Simulation summary

Within transition-state theory on r2SCAN+rVV10 (no better than guessing on published processes), the initial uptake of (benzene)(1,3-cyclohexadiene)ruthenium after the inhibitor acetylacetone (enol) (100 Pa; a layer with a one-molecule gap in each cell wherever it stays) on bare Ru(0001) vs. methylated amorphous SiO2 standing in for SiOCH, σ(Si-CH3) = 2.8 nm⁻², σ(OH) = 1.4 nm⁻² (precursor at 10 Pa) (remark: this method missed its lab check on sticking probabilities; first steps on ideal surfaces, not a film's selectivity; one patch of a glass that a learned potential made; the limits are for a further step that takes 1 s or no time; the slab may have a lower form; this approach missed its lab check on selectivity; uptake on Ru(0001) is rough; uptake on SiOCH may be too low) is found to have a lower bound on the orders of magnitude by which uptake is faster on Ru(0001) than on SiOCH at 150 °C of 7.6, a lower bound on the orders of magnitude by which uptake is faster on Ru(0001) than on SiOCH at 250 °C of 4.9, a lower bound on the orders of magnitude by which uptake is faster on Ru(0001) than on SiOCH at 350 °C of 4.3, an upper limit of the log10 uptake-rate ratio Ru(0001)/SiOCH at 150 °C of 12.4, an upper limit of the log10 uptake-rate ratio Ru(0001)/SiOCH at 250 °C of 13.8 and an upper limit of the log10 uptake-rate ratio Ru(0001)/SiOCH at 350 °C of 14.7.